PET-OMat-S (machine-learned potential) gives BaLaAu₂Sn₂ (P-3m1) an incompressibility of 50 GPa.
PBEsol gives a slab model of the (001) surface of CeSbTe (about 9 Å thick, with Se for the outermost Te) a N(E) within ~0.2 eV of E_F of 3.086 states/eV per atom, a degree of spin polarisation around E_F of 88.91 % and a maximum spin magnetic moment on a single atom of 0.717 μ_B.
SevenNet-0 (machine-learned potential) predicts that a substitutional Pd impurity at the Ir site (site 1 of 2) in Y₂Ir₄RhB₄ (Fmmm) (1 in 12) has an energy of substitution of 0.14 eV.
r2SCAN predicts that VRhNi₂ (P4/mmm) has an incompressibility of 250 GPa.